* HfTiGe in Ima2: r2SCAN mean distance from Ti to its 15 nearest neighbours 3.118 Å